r²SCAN ΔSCF on r²SCAN+rVV10 geometries gives a surface Al atom (bonded to 3 N and F; 1.8 Å below the adsorbate-free surface's top heavy atom; one of 2 alike) beside intact adsorbed SiH4 on AlN(0001) with a 3:4 ratio of adsorbed F to top-layer Al (coverage 1.00 × 10¹⁴ cm⁻²) (remark: its lab check passed, but had no case like this; the slab has an unscreened polarization field; a bond of the surface opens) a final-state contribution to the Al 2p3/2 core-level shift relative to the substrate peak of 0.30 eV.